Calculated properties

When Zn₂Pd₃O₈ (space group C2/m, no. 12) (temperature: 300) is calculated with hybrid DFT (HSE06), the κL along the highest-κL direction (BTE, HSE06, 300 K) is 16.31 W m-1 K-1, the average isotopically pure lattice thermal conductivity at 300 K (BTE, HSE06) is 12.33 W m-1 K-1, the four-phonon scattering fraction for heat-carrying phonons at 300 K (BTE, HSE06) is 7.4 %, the phonon mean free path at which the normalized cumulative κL reaches 0.5 (BTE with HSE06, T = 300 K) is 75.3 nm, the κph(300 K) along a from HSE06 Boltzmann transport calculations is 6.23 W m-1 K-1 and the HSE06 phonon thermal conductivity in the b direction at 300 K from Boltzmann transport theory is 13.93 W m-1 K-1. We ran hybrid DFT (HSE06) on Ag₂CdGeTe₄ (space group I4̄, no. 82) and found that its κL along the highest-κL direction (BTE, HSE06, 300 K) is 1.30 W m-1 K-1. We ran r²SCAN+U, with HSE06's ε∞ on FeO (space group C2/c, no. 15) and found that its static εr is 15.4. Experiment gives FeO (NaCl type, Fm-3m) a static permittivity of 14.2. When AgCuVO₄ (space group Pnma, no. 62) is calculated with DFT (r2SCAN), the ρ is 5.70 g/cm^3, the energy relative to competing phases is 12 meV per atom and the cohesive energy (E_coh) is 4.77 eV per atom. When the (105) face of SrSc₂O₂ (space group I4/mmm, no. 139) is calculated with DFT (PBEsol) (remark: perhaps lowered by a distortion), the surface energy γ is 0.68 J m-2. When wurtz-stannite AgCd₂GaS₄ is calculated with hybrid DFT (HSE06), the calculated smallest valence-to-conduction band separation at the same k-point is 2.22 eV. Experiment gives it an optical gap of 2.15 eV (orthorhombic, 300 K). When GaSiO₃ (space group P3̄1m, no. 162) is calculated with hybrid DFT (HSE06), the κph(300 K) along a from HSE06 Boltzmann transport calculations is 50.75 W m-1 K-1, the HSE06 phonon thermal conductivity in the b direction at 300 K from Boltzmann transport theory is 50.75 W m-1 K-1, the phonon thermal conductivity along c at 300 K from Boltzmann transport calculations with the HSE06 hybrid functional is 30.78 W m-1 K-1, the phonon mean free path at which the normalized cumulative κL reaches 0.5 (BTE with HSE06, T = 300 K) is 309.8 nm, the average isotopically pure lattice thermal conductivity at 300 K (BTE, HSE06) is 44.69 W m-1 K-1 and the four-phonon scattering fraction for heat-carrying phonons at 300 K (BTE, HSE06) is 2.5 %. We ran DFT (r2SCAN) on Ca₂RhZn₆ (space group R3̄m, no. 166) and found that its total magnetic moment per atom is 0.00 Bohr magnetons per atom. We ran hybrid DFT (HSE06) on TiSn(BO₃)₂ (space group R3̄, no. 148) and found that its formation energy from the elements is -2.40 eV per atom. When As₂TeS₂ (space group R3̄m, no. 166) is calculated with r²SCAN+rVV10, the formation energy from the elements is 0.04 eV per atom. We ran DFT (r2SCAN) on Ag4ZnIn (space group C2/m) and found that its ρ is 9.64 g/cm^3, its energy relative to competing phases is 31 meV per atom and its total density of states (TDOS) at EF is 0.22 per eV per atom. When Cd₃BeS₄ (space group Pmn2₁, no. 31) is calculated with r²SCAN+rVV10, the ρ is 4.52 g/cm^3, the energy relative to competing phases is 19 meV per atom and the cohesive energy (E_coh) is 3.39 eV per atom. When V2WCr (space group Immm) is calculated with DFT (r2SCAN), the ρ is 10.49 g/cm^3, the energy relative to competing phases is 54 meV per atom, the cohesive energy (E_coh) is 5.19 eV per atom and the total density of states (TDOS) at EF is 0.97 per eV per atom. We ran perturbation theory (r²SCAN) on CuMgInTe₃ (space group Cm, no. 8) and found that its optical dielectric constant (AMSET input) is 8.5. We ran time-dependent r²SCAN on Co₃Ir₅ (space group C2/c, no. 15) and found that its main EELS peak energy (TDDFT) is 31.4 eV. We ran DFT (r2SCAN) on the (112̄0) face of rhombohedral BiAlO₃ (remark: perhaps lowered by a distortion) and found that its surface energy γ is 0.98 J m-2. We ran DFT (r2SCAN) on DyCdGa (space group P6̄2m, no. 189) and found that its ρ is 8.75 g/cm^3, its energy relative to competing phases is -36 meV per atom and its total density of states (TDOS) at EF is 0.12 per eV per atom. When Li₂MnGeO₄ (space group Pmn2₁, no. 31) is calculated with r²SCAN+U, the total magnetic moment per atom is 0.00 Bohr magnetons per atom. When LiLa₂RuO₆ (space group P2₁/c, no. 14) is calculated with PBEsol, on the structure from r²SCAN, of the electrons alone, at long wavelengths, the index of refraction (GGA-PBEsol) is 2.747 and the birefringence at the GGA-PBEsol level is 0.225. We ran DFT (r2SCAN) on WTe₃O₁₂ (space group P1̄, no. 2) and found that its formation energy from the elements is -1.26 eV per atom. We ran DFT (r2SCAN) on BaNb₄O₅F (space group P4/mmm, no. 123) and found that its compression modulus is 180 GPa. We ran strained cells' stresses (r²SCAN) on Cu₂BeSnTe₄ (space group I4̄, no. 82) and found that its longitudinal elastic modulus (AMSET input) is 90 GPa. We ran hybrid DFT (HSE06) on ZnAl₂GeN₄ (space group I4̄2m, no. 121) and found that its total magnetic moment per atom is 0.00 Bohr magnetons per atom. When MgS (space group F4̄3m, no. 216) is calculated with Boltzmann equation in the hybrid HSE06, the relative weight of the Wigner coherence term in κ_lat at 300 K (BTE with the HSE06 hybrid functional) is 0.45 %, the max-to-min anisotropy ratio of the phonon thermal conductivity at 300 K from HSE06 BTE calculations is 1.00, the lowest directional lattice thermal conductivity at 300 K from the Boltzmann transport equation with HSE06 is 42.40 W m-1 K-1, the avg. phonon linewidth/frequency (300 K, BTE, HSE06) is 0.65 % and the κl,avg (HSE06, T = 300 K) is 42.4 W m-1 K-1. We ran r²SCAN+rVV10 on La2Rh2Zn (space group C2/c) and found that its ρ is 8.42 g/cm^3, its energy relative to competing phases is 18 meV per atom, its cohesive energy (E_coh) is 5.06 eV per atom and its total density of states (TDOS) at EF is 0.52 per eV per atom. When TaCoGe (space group Pnma, no. 62) is calculated with DFT (r2SCAN), the formation energy from the elements is -0.36 eV per atom. When the (110) face of B2 ScMg is calculated with DFT (r2SCAN), the surface energy γ is 1.18 J m-2. When SrY₂O₄ (space group Pnma, no. 62) is calculated with Boltzmann equation in the hybrid HSE06, the relative weight of the Wigner coherence term in κ_lat at 300 K (BTE with the HSE06 hybrid functional) is 12.01 %, the max-to-min anisotropy ratio of the phonon thermal conductivity at 300 K from HSE06 BTE calculations is 2.57, the lowest directional lattice thermal conductivity at 300 K from the Boltzmann transport equation with HSE06 is 2.60 W m-1 K-1, the avg. phonon linewidth/frequency (300 K, BTE, HSE06) is 2.61 % and the κl,avg (HSE06, T = 300 K) is 4 W m-1 K-1. As measured, it has a thermal conductivity of 7.6 W/(m K) (polycrystal, 300 K, 98.8% dense, laser flash). When FeZn7 (space group Fm-3m) is calculated with DFT (r2SCAN), the total magnetic moment per atom is 0.31 Bohr magnetons per atom. When Li₄Ba₃Bi₄ (space group Immm, no. 71) is calculated with r²SCAN+rVV10, the current spin polarisation (positive for majority spin) is 0.00 %, the Fermi velocity (RMS average) is 3.80 10⁵ m/s, the lowest Drude plasma frequency in any crystal direction is 0.56 eV, the resistivity–mean free path product is 112.8 10⁻¹⁶ Ω m², the best-axis ρλ product is 61.2 10⁻¹⁶ Ω m² and the resistivity–mean free path product along the least favorable axis is 463.2 10⁻¹⁶ Ω m². We ran DFT (r2SCAN) on RuPt₃ (space group P4/nmm, no. 129) and found that its current spin polarisation (positive for majority spin) is 0.00 %, its lowest Drude plasma frequency in any crystal direction is 4.82 eV, its intraband plasma frequency maximised over crystal directions is 7.64 eV, its resistivity–mean free path product is 5.5 10⁻¹⁶ Ω m², its best-axis ρλ product is 4.5 10⁻¹⁶ Ω m² and its resistivity–mean free path product along the least favorable axis is 10.1 10⁻¹⁶ Ω m². We ran revTPSS on Sc4CoNi2 (space group I4/mmm) and found that its volume per atom is 16.6 Å³ per atom.